DFT results

Compound	Symmetry	Method	Result
Li3Ni2CoO6	C2	r2SCAN	site magnetic moment (max.) 1.62 μ_B; net magnetization 0.00 T; energetic preference for ferromagnetism over the lowest-lying alternative ordering -3 meV per magnetic atom
ZrRu₂Sb	I4/mmm, no. 139	r2SCAN	site magnetic moment (max.) 0.53 μ_B; net magnetization 0.17 T; Fermi-level spin polarization magnitude 100 %; energetic preference for ferromagnetism over the lowest-lying alternative ordering 3 meV per magnetic atom